monoclinic HfO₂ [P2₁/c, monoclinic], Oᵢ–Hᵢ complex, charge 0, spin 1/2, about C1 symmetry, nucleus: Hf with 8 O at 2.09 to 2.38 Å, 2.19 Å from the atom with the most spin / HSE06 (remark: this charge is never the stable one; the isotropic part lacks core polarization) / hafnium-177 hyperfine interaction tensor eigenvalue closest to zero: -14.7 MHz / ¹⁷⁷Hf HFC principal value Aii (second largest in magnitude): -15.0 MHz / ¹⁷⁷Hf A-tensor eigenvalue of largest magnitude: -16.7 MHz